First-principles data

W (tungsten) [Im-3m, no. 229], Ar trapped at a vacancy, Ar coordinated by 14 W
functional: DFT (r2SCAN)
remark: not checked against measurements; the small cell strains the interstitial, raising its energy
binding energy of interstitial Ar to the vacancy (positive if they attract, without zero-point energy): 8.94 eV
binding energy of interstitial Ar to the vacancy (positive if they attract, with zero-point energy): 8.99 eV

ZrSi2 (zirconium disilicide) [Cmcm, no. 63], Ar trapped at a vacancy of Si, lowest-energy Si site, Ar coordinated by 12 Si and 4 Zr
functional: RPBE on rescaled r2SCAN geometries
remark: not checked against measurements; includes the vacancy's move to another kind of site
binding energy of interstitial Ar to the vacancy (positive if they attract, without zero-point energy): 3.58 eV
binding energy of interstitial Ar to the vacancy (positive if they attract, with zero-point energy from r2SCAN): 3.59 eV